Computed values

β-Si3N4, gold interstitial (Au(i)), in the q = +1 charge state; r²SCAN; separation between the gold atom and each of its 3 nearest nitrogen atoms 2.37 Å; force constant k of the Au–N stretch (3 nearest N atoms) 2.1 eV/Å²